Calculated properties

CoNiTe2O2 in P4mm, +2.4% biaxial strain in the (001) plane, other dimensions held
functional: GGA-PBEsol
mean NN distance: 2.128 Å
shortest Ni–neighbor distance in the first coordination shell: 1.946 Å
largest Ni–ligand distance in the first coordination shell: 1.946 Å

TaSi2C3 in P3m1
functional: r²SCAN
cell volume per atom: 11.6 Å³ per atom

HgCd3S2Se2 in Pmm2
functional: HSE
cell volume per atom: 27.3 Å³ per atom

Nb2W5 in R-3m, (0001) biaxial strain, ε = +1%
functional: r²SCAN
cell volume per atom: 16.6 Å³ per atom

InAlMo2O8 in P-3m1
functional: GGA-PBEsol
remark: doubtful
mh* (harmonic average over directions): 2.662 m_0

Y2CuLiC in P4/mmm
functional: HSE
calculated VBM–CBM gap: 0.00 eV

Co2ZrGe2 in I4/mmm
functional: HSE
DOS near EF (about ±0.2 eV): 0.328 states/eV per atom
G_VRH: 102.9 GPa
modulus of elasticity (Hill average): 259.9 GPa
C11: 299.2 GPa
C12: 124.9 GPa
C13: 119.8 GPa

TaPd2Ni in P4/mmm
functional: HSE
cell volume per atom: 14.3 Å³ per atom